Formula & Symmetry & System & Theory & Remark & Result \\
\hline
L10 MnPd & P4/mmm, tetragonal & As_Pd, 1 of 16 replaced & r²SCAN & - & density of states within about 0.4 eV of the Fermi level 0.377 states/eV per atom; net spin moment of the cell 0.000 μB; largest spin moment on one atom 4.224 μB \\
Ti2NbNi3Cu3Al3 & Imm2, orthorhombic & - & BEEF-vdW & - & energy of formation -0.4 eV per atom \\
WNi3 & P63/mmc, hexagonal & (0001) surface plane, film thickness 6.3 Å & r²SCAN & - & work function 5.1 eV \\
YbMn2Ge2 & I4/mmm, tetragonal & (100) surface plane, film thickness 3.9 Å & PBEsol+SOC & - & surface energy 1.7 J/m² \\
RhPtNiAl3 & P4mm, tetragonal & Fe_Al (14-fold site), 16.7% Fe-doped & WC & - & density of states within about 0.4 eV of the Fermi level 0.542 states/eV per atom; spin polarisation near the Fermi level -25.87 %; net spin moment of the cell 3.522 μB; largest spin moment on one atom 2.816 μB \\
TlHfSe2Cl & P21/m, monoclinic & - & HSE & - & computed band gap 1.8 eV \\
keithconnite (Pd20Te7) & - & Br_Te (12-fold site), 1 of 14 replaced & HSE & - & density of states within about 0.4 eV of the Fermi level 0.347 states/eV per atom \\
Ba3Ca3As2P4 & P-62m, hexagonal & neutral v_Ba, 36-atom simulation cell & r²SCAN & - & computed widest gap near the Fermi level 0.382 eV; computed gap between filled and empty levels 0.000 eV \\
Ba2SH2 & P-3m1, trigonal & (10-11) surface plane, film thickness 10.2 Å & r²SCAN & - & ionization potential 3.1 eV \\
ordered Zr1.5Ti0.5Ge & Fmm2, orthorhombic & - & AM05 & - & density of states within about 0.4 eV of the Fermi level 0.652 states/eV per atom \\
Ca6MoO8 & I4/mmm, tetragonal & Cu_Ca, 1 of 12 replaced & r²SCAN & doubtful: it includes the strain energy of another functional's geometry & substitution energy 4.9 eV \\
FePd2Zn & - & film with its surfaces parallel to the (110) planes, about 8 Å thick, with indium in place of the outermost zinc & GGA-PBEsol & - & work function 4.6 eV \\
ordered ZrMoSi0.25Ge0.75 & Pm, monoclinic & - & HSE & - & computed band gap 0.0 eV \\
WMoSi2 & P4mm & Ta substituting for Mo, 1 in 8 & r²SCAN & - & substitution energy 0.1 eV \\
MgZnSiO4 & C2/m, monoclinic & neutral v_Si, 28-atom simulation cell & GGA-PBEsol & - & net spin moment of the cell 4 μB; largest spin moment on one atom 0.695 μB \\
Te2As2Se & R-3m & - & LAK & doubtful: it includes the strain energy of another functional's geometry & energy of formation 0.1 eV per atom \\
Co3Ni & Pm-3m, cubic & (111) surface plane, film thickness 10.0 Å & LDA & doubtful: it includes the strain energy of another functional's geometry & surface energy 3.0 J/m² \\
Mn2GeO4 & - & film with its surfaces parallel to the (010) planes, about 14 Å thick, with cobalt in place of the outermost manganese & r²SCAN & - & net moment 1.2 μB per atom \\
BaFe2Al9 & P6/mmm, hexagonal & - & HSE & - & density of states within about 0.4 eV of the Fermi level 0.471 states/eV per atom \\
InBiO2 & P63/mmc, hexagonal & (10-10) surface plane, film thickness 14.5 Å & HSE & - & density of states within about 0.2 eV of the Fermi level 0.135 states/eV per atom \\
ZnO & Pnma, orthorhombic & (100) surface plane, film thickness 8.5 Å & r²SCAN+D3(BJ)-ATM & - & surface energy 1.0 J/m² \\
double perovskite Sr2AlTaO6 & - & Re_Ta, 1 of 4 replaced & LDA & - & net spin moment of the cell 2 μB; largest spin moment on one atom 1.236 μB \\
Zr2CoZn & P4/mmm, tetragonal & Al_Zn, 1 of 8 replaced & PBEsol+DMFT & - & largest lasting moment of a d shell in the paramagnet 0.574 μB; largest instantaneous moment of a d shell 1.536 μB \\
La2MoO6 & P21/c & Cr substituting for Mo, 1 in 4 & GGA-PBEsol & - & substitution energy 2.1 eV \\
YRu2Zn2C & P4/mmm, tetragonal & neutral H_i, relative to the pure elements, supercell of 24 atoms & OFR2 & doubtful: it includes the strain energy of another functional's geometry & defect formation energy 0.0 eV \\
HoFe2B2 & I4/mmm, tetragonal & (100) surface plane, film thickness 3.6 Å & GGA-PBEsol & - & surface energy 2.4 J/m² \\
Co4B6O13 & I-43m, cubic & S_O (4-fold site), 1 of 26 replaced & PBEsol+U & not the ground state & net spin moment of the cell 24 μB; largest spin moment on one atom 2.714 μB \\
Pt2Ni3Sn4 & P3m1, trigonal & neutral v_Ni (next to 2 Pt and 6 Sn), 36-atom simulation cell & HSE & - & density of states within about 0.4 eV of the Fermi level 0.327 states/eV per atom \\
Ta3Ti3In2 & I4mm, tetragonal & - & SG4 & - & density of states within about 0.4 eV of the Fermi level 1.029 states/eV per atom; energy of mixing from Ti3In and Ta3In in the P4/mmm structure 79.85 meV/atom \\
Fe2Ge & - & (110) film, about 11 Å thick, with Mn for the outermost Fe & LDA & - & net moment 1.2 μB per atom \\
BaSc2Ni9 & R-3m, rhombohedral & Lu_Sc, 25% Lu-doped & GGA-PBEsol & doubtful & net spin moment of the cell 1.276 μB \\
CuCo2As2O8 & P-1 & P substituting for As, 1 in 8 & r²SCAN+rVV10 & - & net spin moment of the cell 28 μB; largest spin moment on one atom 2.646 μB \\